Computed values

* Nb-doped WSe2 (10^20.6 cm⁻³) grown at 1100 °C with an anion share of 0.5: HSE06 defect energies in mass action (remark: in holes, at the solubility limit) log10 of the doping limit per cm³ 21.03
* MoS2, doped with 10^17.85 cm⁻³ P, grown at 1100 °C with anion share 0.75 and 10^0 bar of hydrogen: VASP (PBEsol) (remark: hydrogen from H2 or its compound with the anion, whichever gives it the lower chemical potential; in holes, at the solubility limit) log10 of the doping limit per cm³ 18.26
* Ge:Ga ([Ga] = 10^20.5 cm⁻³) grown at 900 °C: VASP (PBEsol with hybrid band edges) (remark: in holes, at the solubility limit) log10 of the doping limit per cm³ 20.67
* 4H-SiC, doped with 10^18.05 cm⁻³ B, grown at 1800 °C with anion share 1: our DFT code (r²SCAN) (remark: in holes, at the solubility limit) log10 of the doping limit per cm³ 18.54